compound; method; bulk elastic modulus [GPa]
langasite-type NbGa3Ca3Si2O14; DFT-r2SCAN; 111